crystal; space group; case; method; remark; theoretical minimum direct band gap [eV]; expt.
cubic NaBaCeAsO₆; F4̄3m, #216; -4.5% (001) biaxial strain, out-of-plane dimension fixed; HSE06; -; 4.350; -
In2SeS; P-6m2; at 1 GPa; PBE0@PBE; -; 1.767; -
Ba3ZrTi2O9; P4mm; +2.25% biaxial strain in the (001) plane; HSE06; -; 3.229; -
Ga2Al2AsP3; Fmm2; -; PBE+D4; -; 1.595; -
orthorhombic ordered PbS₀.₅Te₀.₅; Pmm2, #25; ε_biax = +1.5% in the (100) plane; PBEsol; -; 0.414; -
zinc-blende GaN; F-43m; at 4.5 GPa; HSE06@PBE; -; 2.949; GaN (cubic, F-43m) at ambient pressure: band gap 3.3 eV
rhombohedral ordered Sn₀.₁Si₀.₉; R3m, #160; keeping the GeSi₉ lattice; GFN1-xTB (tight binding); doubtful: the gap is so narrow that the bands may be crossed or inverted; 0.647; -
tetragonal ordered AlP₀.₂₅Sb₀.₇₅; P4̄m2, #115; strained +4.5% in shear between [001] and [110]; HSE06@PBE; -; 1.270; -
rhombohedral ordered Al₁.₅Ga₀.₅S₃; R3, #146; -; mBJ; -; 3.058; -
SrCaAsI; Pmm2; -; HSE06+D3(BJ)+SOC; -; 1.719; -
monoclinic ordered Hg₀.₅Zn₀.₅Ga₂S₄; C2, #5; -; HSE06@PBE; -; 2.579; -
trigonal ordered BiTeCl₀.₅I₀.₅; P3m1, #156; -; HSE06; -; 1.438; -